Computed values

Formula  System  Theory  Remark  Initial-state O 1s binding-energy shift (relative to its element's mean in the defect-free film) [eV]  Initial-state O 1s binding-energy shift (relative to the same atom without the defect) [eV]
amorphous InGaZnO₄  O atom (neighbours Ga at 1.87 Å (which has 4 O), Ga at 1.92 Å (5 O), In at 2.09 Å (5 O); 2.91 Å from the defect) at an O vacancy (charge 0; the missing O was bonded to 2 In and 1 Ga; nearest metals In at 1.4 Å, Ga at 1.7 Å, In at 2.2 Å, Ga at 3.7 Å and Ga at 3.7 Å)  r²SCAN  not checked against measurements; a learned potential made the glass; with the core hole its sign may differ  0.15  0.41